Simulation summary

Hf6AlP2 [P-62m] by r²SCAN => interband ε2 (3 eV) 12, interband ε2 (5 eV) 11
LaPd2Y3 [Pmc21, no. 26] by r²SCAN => interband ε2 (3 eV) 9.7, interband ε2 (5 eV) 7.8
C2CuSc3 [P63/mmc, no. 194] by r²SCAN => interband ε2 (0.5 eV) 1.6, interband ε2 (0.75 eV) 5.6, interband ε2 (1 eV) 24, interband ε2 (1.25 eV) 26, interband ε2 (1.5 eV) 38, interband ε2 (2 eV) 29
Nb6TiV [Cmmm, no. 65] by r²SCAN => interband ε2 (0.5 eV) 145, interband ε2 (0.75 eV) 70, interband ε2 (1 eV) 42, interband ε2 (1.25 eV) 27, interband ε2 (1.5 eV) 21, interband ε2 (2 eV) 18
BrCo2Gd2 [P-6m2, no. 187] by r²SCAN => interband ε2 (0.5 eV) 19, interband ε2 (0.75 eV) 11, interband ε2 (1 eV) 13, interband ε2 (1.25 eV) 12, interband ε2 (1.5 eV) 9.5, interband ε2 (2 eV) 13
BaBiRhSb [P4/nmm, no. 129] by r2SCAN+rVV10 => interband ε2 (3 eV) 6.1, interband ε2 (5 eV) 6.6
As3Ba2La4O2 [I4/mmm, no. 139] by r2SCAN+rVV10 => interband ε2 (0.5 eV) 16, interband ε2 (0.75 eV) 14, interband ε2 (1 eV) 12, interband ε2 (1.25 eV) 5.0, interband ε2 (1.5 eV) 5.9, interband ε2 (2 eV) 3.5
Y5Pd2Bi [I4/mcm] by r²SCAN => interband ε2 (0.5 eV) 75, interband ε2 (0.75 eV) 47, interband ε2 (1 eV) 34, interband ε2 (1.25 eV) 27, interband ε2 (1.5 eV) 20, interband ε2 (2 eV) 12
Y5Ir2Zn [I4/mcm] by r²SCAN => interband ε2 (0.5 eV) 64, interband ε2 (0.75 eV) 56, interband ε2 (1 eV) 49, interband ε2 (1.25 eV) 34, interband ε2 (1.5 eV) 27, interband ε2 (2 eV) 18
Sr2Pt3Ga4Sn [P-4m2] by r²SCAN => interband ε2 (3 eV) 7.2, interband ε2 (5 eV) 6.2
AlCoTi [Pnma, no. 62] by r²SCAN => interband ε2 (0.5 eV) 62, interband ε2 (0.75 eV) 52, interband ε2 (1 eV) 41, interband ε2 (1.25 eV) 35, interband ε2 (1.5 eV) 37, interband ε2 (2 eV) 28
Ba3Ga5 [Cmcm, no. 63] by r²SCAN => interband ε2 (0.5 eV) 27, interband ε2 (0.75 eV) 26, interband ε2 (1 eV) 21, interband ε2 (1.25 eV) 18, interband ε2 (1.5 eV) 18, interband ε2 (2 eV) 16